DFT results

Formula; Symmetry; Case; Theory; Result
La3Bi2Te; Immm; neutral Bi-on-Te antisite, 30-atom cell; r²SCAN; N(E) within ~0.4 eV of E_F 0.377 states/eV per atom
1T-PdSe₂; P3̄m1; 2D sheet, number of layers: 1; HSE06+D3(BJ); ionization potential (IP) 5.79 eV
Cl₆Cs₂Sn (101̄0); P3̄m1; thickness t = 18.7 Å; vdW-DF2; EA 3.98 eV
ZrNb3CN3; P3m1; neutral C vacancy, 32-atom cell, from the pure elements; PBEsol; defect formation energy 1.44 eV
monoclinic NaSbS2; C2/c; (001) surface, 5.7 Å film; PBEsol+D3; ionization potential (IP) 5.01 eV
Al3PAs2; Pm; neutral As vacancy (site 3 of 4), 48-atom cell; HSE06; "calculated maximum bandgap in the neighbourhood of the Fermi energy 1.090 eV; calculated gap between the highest occupied and lowest unoccupied levels 0.612 eV; cell spin magnetic moment 1 Bohr magnetons; highest spin moment of any atom 0.136 Bohr magnetons"
Al₃In₄Sb₇; Imm2; -; r²SCAN; "a-axis lattice constant 4.517 Å; b lattice parameter 31.60 Å; unit cell dimension c 6.386 Å"
AuCo₄Sc; F4̄3m; neutral antisite scandium on the gold sublattice, 24-atom supercell, referenced to the pure elements; r²SCAN; defect formation energy -1.30 eV